ωB97M-V//ωB97X-D3(BJ) run on gaseous InBr3(C2H4), name: tribromo(ethylene)indium finished: In 5s character of the excess-electron orbital in the fragmented anion = 38 %, Br 4p character of the excess-electron orbital in the fragmented anion = 37 %, In 5p character of the excess-electron orbital in the fragmented anion = 19 %, excess-electron MO character beyond the occupied free-atom AO shells in the dissociated anion = 6 %, r.m.s. radius of the captured electron's orbital in the anion after dissociation = 2.3 angstrom